At the HSE06 on r2SCAN+rVV10 geometries level, Zr-doped 2H-MoSe₂ (P63/mmc) with 4.17% of Mo sites substituted (6.7×10²⁰ cm⁻³) (bulk layered crystal, periodic array of neutral dopants, at the undoped r2SCAN+rVV10 lattice, no spin-orbit coupling) (remark: not checked against measurements; its carriers are neither clearly free nor bound) shows a K→H conduction valley energy at fraction 0.25 relative to the conduction band edge (undoped host) of 0.170 eV, a doping-induced change in the energy of the electron valley at 0.25 along the K→H line above the conduction band edge of 0.018 eV and a valence-band maximum minus the K valence-valley energy, undoped host of 0.272 eV.